Relaxed structures from a DFT study of Co on Al's site at the threading edge (a-type) dislocation in AlN (P63mc)

They can include metastable forms and reference structures, such as a clean host or a free molecule. Learned potentials proposed many of the starting structures, and made any amorphous part.

The defect in the dipole's cell (Al339CoN340, charge -1, net moment 3 μB), relaxed in r2SCAN:
680
Lattice="26.4386 0 -0.0002 1.6211 26.9622 -0.0001 0 0 9.9566" pbc="T T T"
Co 19.848 22.032 0.139
N 9.002 9.059 1.822
N 22.244 16.185 1.829
N 23.62 18.958 1.826
N 22.161 0.147 1.898
N 18.888 0.201 1.899
N 25.454 0.233 1.896
N 2.342 0.403 1.895
N 15.555 0.395 1.899
N 5.665 0.582 1.896
N 12.241 0.584 1.899
N 8.955 0.668 1.899
N 20.549 2.821 1.894
N 23.782 2.82 1.894
N 0.612 2.913 1.895
N 17.299 2.915 1.898
N 3.927 3.082 1.897
N 13.991 3.1 1.899
N 7.287 3.296 1.9
N 10.638 3.311 1.902
N 18.996 5.526 1.893
N 22.175 5.474 1.891
N 25.361 5.504 1.892
N 2.145 5.622 1.896
N 15.788 5.657 1.899
N 5.437 5.837 1.904
N 12.5 5.883 1.908
N 8.982 6.248 1.932
N 20.662 8.189 1.883
N 23.726 8.168 1.882
N 26.783 8.249 1.882
N 17.623 8.303 1.884
N 3.348 8.433 1.88
N 14.643 8.496 1.881
N 6.232 8.72 1.858
N 11.778 8.776 1.857
N 22.208 10.872 1.872
N 25.197 10.907 1.872
N 19.231 10.972 1.875
N 1.708 11.086 1.876
N 16.301 11.18 1.879
N 4.612 11.342 1.872
N 13.397 11.404 1.872
N 7.503 11.607 1.859
N 10.497 11.628 1.858
N 20.747 13.617 1.863
N 23.702 13.557 1.858
N 26.622 13.736 1.869
N 17.85 13.873 1.877
N 3.085 13.994 1.874
N 14.929 14.071 1.876
N 6.008 14.218 1.871
N 9.001 14.306 1.869
N 11.997 14.252 1.871
N 25.122 16.357 1.852
N 19.401 16.563 1.874
N 1.56 16.65 1.872
N 16.464 16.747 1.875
N 4.495 16.859 1.875
N 13.511 16.907 1.876
N 7.489 16.972 1.875
N 10.509 16.987 1.876
N 21.065 19.216 1.866
N 26.386 19.294 1.862
N 18.09 19.408 1.874
N 2.89 19.492 1.874
N 5.917 19.618 1.879
N 15.097 19.556 1.878
N 8.984 19.672 1.881
N 12.053 19.651 1.881
N 24.033 21.763 1.896
N 27.371 22.021 1.888
N 16.87 22.146 1.892
N 4.17 22.195 1.887
N 7.366 22.301 1.887
N 10.538 22.33 1.888
N 13.7 22.277 1.889
N 22.129 24.422 1.906
N 25.482 24.498 1.898
N 2.391 24.697 1.892
N 18.733 24.665 1.903
N 15.429 24.846 1.895
N 5.688 24.866 1.892
N 8.944 24.964 1.893
N 12.178 24.959 1.894
N 20.09 21.938 1.987
Al 22.249 17.908 2.436
Al 22.607 20.477 2.422
Al 25.816 21.025 2.447
Al 18.443 21.185 2.447
Al 18.91 2.006 2.473
Al 22.161 1.953 2.473
Al 25.43 2.031 2.473
Al 2.299 2.193 2.475
Al 15.611 2.186 2.476
Al 5.637 2.382 2.475
Al 12.285 2.387 2.476
Al 8.965 2.48 2.475
Al 20.573 4.618 2.476
Al 23.771 4.615 2.476
Al 0.556 4.705 2.477
Al 17.366 4.711 2.478
Al 3.828 4.868 2.48
Al 14.104 4.889 2.481
Al 7.18 5.081 2.502
Al 10.743 5.104 2.498
Al 19.106 7.322 2.48
Al 22.188 7.268 2.479
Al 25.279 7.298 2.479
Al 1.913 7.412 2.482
Al 16.059 7.451 2.483
Al 4.918 7.603 2.485
Al 13.079 7.647 2.485
Al 7.76 7.91 2.488
Al 10.271 7.95 2.496
Al 20.692 9.981 2.478
Al 23.712 9.958 2.477
Al 26.722 10.041 2.478
Al 17.705 10.102 2.479
Al 3.242 10.23 2.478
Al 14.77 10.299 2.478
Al 6.146 10.499 2.474
Al 11.873 10.548 2.476
Al 9.006 10.757 2.473
Al 22.209 12.652 2.472
Al 25.204 12.687 2.473
Al 19.234 12.762 2.475
Al 1.705 12.88 2.475
Al 16.328 12.986 2.475
Al 4.612 13.133 2.475
Al 13.411 13.193 2.476
Al 7.525 13.359 2.478
Al 10.489 13.379 2.478
Al 23.719 15.316 2.465
Al 20.731 15.39 2.468
Al 26.635 15.521 2.469
Al 17.874 15.684 2.471
Al 3.087 15.789 2.474
Al 14.945 15.867 2.475
Al 6.02 15.994 2.477
Al 11.993 16.028 2.477
Al 9.003 16.076 2.478
Al 25.082 18.128 2.455
Al 1.476 18.447 2.47
Al 19.52 18.394 2.458
Al 16.557 18.547 2.47
Al 4.436 18.645 2.474
Al 13.556 18.694 2.474
Al 7.464 18.754 2.475
Al 10.516 18.769 2.475
Al 2.608 21.262 2.462
Al 15.256 21.343 2.464
Al 5.798 21.399 2.469
Al 12.109 21.438 2.472
Al 8.961 21.457 2.472
Al 23.824 23.571 2.457
Al 20.369 23.69 2.451
Al 27.206 23.8 2.464
Al 17.042 23.929 2.462
Al 4.078 23.978 2.468
Al 7.337 24.09 2.471
Al 10.56 24.12 2.472
Al 13.781 24.066 2.47
Al 22.135 26.25 2.467
Al 25.439 26.306 2.468
Al 18.802 26.446 2.467
Al 2.334 26.485 2.471
Al 15.486 26.638 2.472
Al 5.657 26.657 2.471
Al 8.946 26.762 2.472
Al 12.205 26.757 2.472
N 7.726 7.829 4.343
N 10.299 7.851 4.345
N 9.008 10.727 4.331
N 23.729 15.286 4.338
N 20.712 15.352 4.346
N 22.234 17.849 4.3
N 25.087 18.097 4.324
N 18.908 2.035 4.386
N 22.163 1.977 4.385
N 25.434 2.058 4.383
N 2.303 2.224 4.385
N 15.606 2.22 4.387
N 5.642 2.411 4.389
N 12.278 2.416 4.391
N 8.964 2.504 4.391
N 20.575 4.633 4.381
N 23.772 4.631 4.38
N 0.554 4.724 4.381
N 17.369 4.728 4.383
N 3.825 4.891 4.386
N 14.107 4.91 4.388
N 7.201 5.118 4.393
N 10.73 5.135 4.396
N 19.111 7.319 4.372
N 22.189 7.269 4.372
N 25.276 7.299 4.371
N 1.901 7.406 4.37
N 16.074 7.439 4.371
N 4.889 7.58 4.364
N 13.112 7.619 4.365
N 23.714 9.948 4.365
N 20.689 9.968 4.366
N 26.73 10.027 4.365
N 17.698 10.082 4.367
N 3.25 10.21 4.366
N 14.766 10.276 4.368
N 6.151 10.472 4.356
N 11.869 10.518 4.356
N 22.207 12.633 4.356
N 19.218 12.735 4.36
N 25.218 12.667 4.357
N 1.723 12.858 4.362
N 16.314 12.961 4.367
N 4.629 13.11 4.363
N 13.398 13.169 4.364
N 7.535 13.338 4.354
N 10.482 13.357 4.354
N 26.651 15.498 4.353
N 17.86 15.656 4.363
N 3.101 15.767 4.363
N 14.932 15.845 4.366
N 6.03 15.978 4.362
N 11.984 16.012 4.363
N 9.004 16.064 4.362
N 1.475 18.426 4.36
N 19.506 18.356 4.355
N 16.55 18.528 4.366
N 4.437 18.635 4.367
N 7.464 18.749 4.369
N 13.549 18.683 4.37
N 10.512 18.764 4.37
N 22.624 20.527 4.369
N 25.81 21.033 4.381
N 18.388 21.179 4.37
N 2.603 21.269 4.379
N 15.244 21.344 4.374
N 5.795 21.408 4.377
N 12.105 21.442 4.377
N 8.959 21.464 4.377
N 23.828 23.597 4.389
N 20.359 23.777 4.379
N 27.208 23.827 4.381
N 4.079 24.002 4.381
N 17.031 23.959 4.383
N 7.338 24.109 4.381
N 10.559 24.137 4.381
N 13.776 24.084 4.382
N 22.134 26.282 4.39
N 25.444 26.336 4.386
N 2.339 26.518 4.383
N 18.796 26.497 4.383
N 5.661 26.687 4.384
N 15.479 26.67 4.387
N 8.947 26.786 4.385
N 12.202 26.781 4.386
Al 5.427 5.845 4.941
Al 12.518 5.888 4.94
Al 8.995 6.303 4.862
Al 9.004 9 4.943
Al 23.572 18.918 4.927
Al 24.012 21.765 4.946
Al 18.883 0.224 4.963
Al 22.155 0.165 4.96
Al 25.453 0.257 4.959
Al 2.343 0.431 4.961
Al 15.556 0.422 4.965
Al 5.667 0.605 4.96
Al 12.243 0.604 4.962
Al 8.958 0.685 4.96
Al 20.548 2.836 4.962
Al 23.781 2.836 4.961
Al 0.611 2.936 4.96
Al 17.299 2.933 4.961
Al 3.927 3.108 4.959
Al 13.994 3.121 4.96
Al 7.289 3.323 4.953
Al 10.64 3.332 4.954
Al 19.001 5.533 4.961
Al 22.175 5.482 4.962
Al 25.357 5.515 4.961
Al 2.136 5.633 4.957
Al 15.8 5.664 4.957
Al 20.663 8.186 4.965
Al 23.725 8.167 4.965
Al 26.78 8.245 4.965
Al 17.627 8.294 4.965
Al 3.343 8.42 4.965
Al 14.652 8.479 4.965
Al 6.236 8.688 4.957
Al 11.775 8.737 4.957
Al 22.206 10.864 4.965
Al 25.203 10.898 4.966
Al 19.223 10.959 4.966
Al 1.718 11.071 4.965
Al 16.293 11.161 4.964
Al 4.625 11.321 4.963
Al 13.388 11.381 4.964
Al 7.517 11.579 4.962
Al 10.489 11.6 4.963
Al 23.706 13.543 4.963
Al 20.735 13.601 4.964
Al 26.634 13.721 4.962
Al 17.839 13.854 4.961
Al 3.101 13.974 4.963
Al 14.919 14.052 4.965
Al 6.023 14.199 4.965
Al 11.988 14.234 4.966
Al 9.004 14.291 4.964
Al 22.237 16.168 4.954
Al 25.12 16.343 4.955
Al 19.398 16.541 4.956
Al 1.564 16.631 4.961
Al 16.462 16.733 4.964
Al 4.502 16.844 4.966
Al 13.507 16.893 4.967
Al 7.492 16.963 4.966
Al 10.508 16.978 4.967
Al 21.095 19.133 4.979
Al 26.348 19.27 4.962
Al 18.11 19.393 4.968
Al 2.872 19.481 4.967
Al 15.107 19.549 4.968
Al 5.911 19.615 4.967
Al 12.057 19.647 4.967
Al 8.984 19.671 4.967
Al 27.356 22.033 4.957
Al 19.881 22.105 5.029
Al 4.163 22.208 4.963
Al 16.859 22.162 4.969
Al 7.365 22.312 4.964
Al 10.541 22.338 4.965
Al 13.706 22.284 4.965
Al 22.118 24.445 4.964
Al 25.475 24.52 4.958
Al 2.386 24.722 4.96
Al 18.72 24.712 4.975
Al 5.688 24.887 4.962
Al 15.433 24.866 4.964
Al 8.947 24.981 4.962
Al 12.182 24.973 4.963
N 6.232 8.72 6.836
N 11.778 8.776 6.835
N 9.002 9.059 6.8
N 7.503 11.607 6.837
N 10.497 11.628 6.837
N 20.747 13.617 6.841
N 23.702 13.557 6.837
N 26.623 13.735 6.846
N 6.008 14.218 6.849
N 9.001 14.306 6.848
N 11.997 14.252 6.85
N 22.243 16.186 6.81
N 25.124 16.354 6.829
N 23.623 18.939 6.786
N 26.386 19.293 6.842
N 18.089 19.401 6.839
N 19.995 21.994 6.813
N 22.158 0.144 6.875
N 18.886 0.199 6.879
N 25.454 0.232 6.874
N 2.342 0.403 6.873
N 15.555 0.397 6.876
N 5.665 0.582 6.875
N 12.24 0.585 6.877
N 8.955 0.668 6.877
N 20.548 2.821 6.873
N 23.781 2.818 6.872
N 0.612 2.913 6.873
N 17.299 2.915 6.876
N 3.927 3.082 6.875
N 13.991 3.101 6.877
N 7.287 3.296 6.878
N 10.637 3.312 6.88
N 18.996 5.526 6.872
N 22.175 5.473 6.869
N 25.361 5.504 6.87
N 2.145 5.622 6.875
N 15.788 5.657 6.878
N 5.437 5.837 6.882
N 12.5 5.883 6.886
N 8.982 6.248 6.91
N 20.662 8.189 6.861
N 23.726 8.168 6.86
N 26.783 8.248 6.861
N 17.624 8.303 6.862
N 3.348 8.432 6.858
N 14.643 8.496 6.86
N 22.208 10.872 6.851
N 25.197 10.907 6.851
N 19.231 10.973 6.854
N 1.708 11.086 6.854
N 16.301 11.18 6.858
N 4.612 11.342 6.851
N 13.397 11.404 6.85
N 17.85 13.874 6.855
N 3.085 13.994 6.853
N 14.929 14.071 6.853
N 1.56 16.65 6.85
N 19.401 16.564 6.851
N 16.464 16.747 6.852
N 4.496 16.859 6.853
N 13.511 16.907 6.854
N 7.489 16.972 6.854
N 10.509 16.987 6.854
N 21.064 19.219 6.85
N 2.891 19.492 6.852
N 5.918 19.618 6.857
N 15.097 19.557 6.858
N 8.984 19.672 6.859
N 12.053 19.651 6.859
N 24.045 21.76 6.866
N 27.376 22.021 6.863
N 16.855 22.15 6.858
N 4.171 22.195 6.864
N 7.366 22.301 6.865
N 10.537 22.33 6.866
N 13.697 22.277 6.865
N 22.13 24.412 6.879
N 25.483 24.497 6.875
N 2.391 24.697 6.87
N 18.719 24.673 6.876
N 15.425 24.848 6.872
N 5.688 24.866 6.87
N 8.944 24.964 6.871
N 12.177 24.959 6.872
Al 23.719 15.316 7.444
Al 20.73 15.389 7.448
Al 26.636 15.519 7.448
Al 22.247 17.906 7.43
Al 25.085 18.123 7.435
Al 1.478 18.446 7.449
Al 19.514 18.395 7.449
Al 22.679 20.456 7.419
Al 25.83 21.026 7.429
Al 18.427 21.18 7.43
Al 2.61 21.262 7.441
Al 5.799 21.399 7.447
Al 23.828 23.569 7.441
Al 27.208 23.8 7.443
Al 17.034 23.929 7.447
Al 4.078 23.978 7.446
Al 7.337 24.09 7.449
Al 13.779 24.066 7.449
Al 25.439 26.305 7.447
Al 2.334 26.485 7.449
Al 5.657 26.657 7.449
Al 18.91 2.005 7.454
Al 22.16 1.95 7.452
Al 25.429 2.03 7.452
Al 2.299 2.193 7.453
Al 15.61 2.187 7.456
Al 5.637 2.382 7.454
Al 12.284 2.387 7.455
Al 8.965 2.48 7.454
Al 20.573 4.617 7.455
Al 23.771 4.615 7.454
Al 0.555 4.705 7.456
Al 17.366 4.711 7.457
Al 3.828 4.868 7.459
Al 14.104 4.889 7.46
Al 7.18 5.081 7.481
Al 10.743 5.105 7.477
Al 19.106 7.322 7.459
Al 22.187 7.268 7.457
Al 25.279 7.298 7.458
Al 1.913 7.412 7.461
Al 16.059 7.451 7.461
Al 4.918 7.603 7.463
Al 13.079 7.647 7.463
Al 7.76 7.91 7.467
Al 10.271 7.95 7.474
Al 20.692 9.98 7.456
Al 23.712 9.958 7.455
Al 26.722 10.041 7.457
Al 17.705 10.102 7.458
Al 3.243 10.229 7.456
Al 14.77 10.3 7.456
Al 6.146 10.499 7.453
Al 11.873 10.549 7.454
Al 9.006 10.757 7.452
Al 22.209 12.652 7.45
Al 25.204 12.687 7.452
Al 19.234 12.762 7.454
Al 1.705 12.88 7.453
Al 16.328 12.987 7.453
Al 4.612 13.133 7.453
Al 13.411 13.193 7.454
Al 7.525 13.359 7.456
Al 10.489 13.379 7.456
Al 17.873 15.685 7.45
Al 3.087 15.789 7.452
Al 14.945 15.867 7.453
Al 6.02 15.994 7.456
Al 11.993 16.028 7.456
Al 9.003 16.076 7.456
Al 16.557 18.546 7.451
Al 4.437 18.645 7.452
Al 13.555 18.694 7.453
Al 7.464 18.754 7.453
Al 10.516 18.769 7.454
Al 15.251 21.344 7.452
Al 12.107 21.438 7.45
Al 8.961 21.457 7.45
Al 20.359 23.674 7.467
Al 10.56 24.12 7.45
Al 22.132 26.242 7.452
Al 18.8 26.445 7.462
Al 15.485 26.639 7.452
Al 8.946 26.762 7.45
Al 12.205 26.757 7.451
N 25.276 7.299 9.349
N 1.901 7.406 9.348
N 16.074 7.439 9.35
N 4.889 7.58 9.342
N 13.112 7.619 9.343
N 7.726 7.829 9.321
N 10.299 7.851 9.323
N 23.714 9.948 9.343
N 20.689 9.968 9.344
N 26.729 10.028 9.343
N 17.698 10.082 9.346
N 3.25 10.21 9.344
N 14.766 10.276 9.346
N 6.151 10.472 9.334
N 11.869 10.517 9.334
N 9.008 10.727 9.309
N 22.206 12.634 9.335
N 19.218 12.735 9.339
N 25.216 12.669 9.335
N 1.723 12.858 9.341
N 16.314 12.96 9.345
N 4.629 13.11 9.341
N 13.397 13.167 9.342
N 7.535 13.338 9.332
N 10.482 13.357 9.332
N 23.724 15.292 9.317
N 20.71 15.353 9.324
N 26.65 15.497 9.332
N 17.861 15.655 9.342
N 3.101 15.767 9.342
N 14.93 15.841 9.344
N 6.029 15.978 9.341
N 11.983 16.011 9.342
N 9.003 16.064 9.34
N 22.211 17.87 9.289
N 25.084 18.096 9.305
N 1.476 18.426 9.339
N 19.5 18.356 9.339
N 16.539 18.514 9.346
N 4.437 18.635 9.346
N 7.463 18.749 9.347
N 13.546 18.683 9.348
N 10.511 18.764 9.348
N 22.699 20.511 9.335
N 18.307 21.132 9.311
N 18.907 2.031 9.365
N 22.165 1.978 9.363
N 25.435 2.058 9.362
N 2.303 2.225 9.363
N 15.606 2.217 9.367
N 5.642 2.411 9.368
N 12.278 2.415 9.37
N 8.964 2.505 9.369
N 20.575 4.631 9.359
N 23.773 4.632 9.358
N 0.555 4.724 9.359
N 17.369 4.727 9.362
N 3.825 4.891 9.364
N 14.107 4.909 9.367
N 7.201 5.118 9.371
N 10.73 5.135 9.374
N 19.111 7.318 9.351
N 22.189 7.269 9.35
N 25.828 21.037 9.361
N 2.607 21.27 9.357
N 15.232 21.347 9.359
N 5.796 21.408 9.356
N 12.101 21.443 9.355
N 8.958 21.465 9.355
N 23.837 23.596 9.368
N 20.383 23.822 9.355
N 27.212 23.828 9.36
N 4.08 24.003 9.359
N 17.025 23.956 9.363
N 7.338 24.109 9.359
N 10.558 24.137 9.359
N 13.773 24.086 9.361
N 22.145 26.288 9.37
N 25.447 26.337 9.364
N 2.34 26.519 9.361
N 18.791 26.486 9.372
N 5.662 26.687 9.363
N 15.477 26.669 9.366
N 8.947 26.787 9.363
N 12.201 26.781 9.364
Al 8.995 6.303 9.841
Al 18.882 0.213 9.936
Al 22.158 0.166 9.938
Al 25.454 0.258 9.937
Al 2.343 0.432 9.939
Al 15.559 0.413 9.942
Al 5.667 0.606 9.939
Al 12.244 0.603 9.94
Al 8.958 0.685 9.938
Al 20.547 2.833 9.94
Al 23.782 2.837 9.939
Al 0.611 2.936 9.939
Al 17.299 2.93 9.939
Al 3.927 3.108 9.937
Al 13.995 3.119 9.938
Al 7.289 3.323 9.932
Al 10.64 3.332 9.932
Al 19 5.532 9.939
Al 22.174 5.482 9.94
Al 25.357 5.516 9.939
Al 2.136 5.634 9.935
Al 15.8 5.663 9.935
Al 5.427 5.846 9.919
Al 12.519 5.887 9.918
Al 20.663 8.186 9.943
Al 23.725 8.168 9.943
Al 26.78 8.245 9.943
Al 17.627 8.294 9.944
Al 3.343 8.42 9.944
Al 14.652 8.478 9.944
Al 6.236 8.688 9.935
Al 11.775 8.737 9.936
Al 9.004 9 9.922
Al 22.206 10.865 9.944
Al 25.202 10.899 9.944
Al 19.223 10.959 9.944
Al 1.718 11.071 9.943
Al 16.293 11.161 9.943
Al 4.625 11.321 9.942
Al 13.387 11.38 9.943
Al 7.517 11.579 9.94
Al 10.489 11.6 9.941
Al 23.703 13.548 9.941
Al 20.735 13.603 9.942
Al 26.634 13.721 9.941
Al 17.84 13.855 9.939
Al 3.1 13.974 9.941
Al 14.918 14.05 9.943
Al 6.023 14.199 9.943
Al 11.988 14.234 9.944
Al 9.004 14.291 9.942
Al 22.23 16.182 9.929
Al 25.12 16.343 9.934
Al 19.4 16.548 9.933
Al 1.564 16.631 9.939
Al 16.46 16.728 9.943
Al 4.501 16.844 9.944
Al 13.507 16.893 9.945
Al 7.492 16.963 9.945
Al 10.508 16.978 9.945
Al 23.568 18.914 9.92
Al 21.077 19.224 9.938
Al 26.347 19.271 9.938
Al 18.097 19.39 9.944
Al 2.872 19.481 9.945
Al 15.105 19.55 9.943
Al 5.911 19.615 9.945
Al 12.056 19.648 9.945
Al 8.983 19.671 9.945
Al 24.024 21.762 9.93
Al 27.362 22.034 9.938
Al 4.164 22.208 9.941
Al 16.873 22.154 9.945
Al 7.365 22.313 9.943
Al 10.54 22.339 9.943
Al 13.703 22.285 9.944
Al 22.107 24.437 9.933
Al 25.475 24.52 9.935
Al 2.387 24.723 9.939
Al 18.752 24.663 9.944
Al 5.688 24.888 9.94
Al 15.436 24.862 9.94
Al 8.947 24.981 9.941
Al 12.182 24.974 9.941
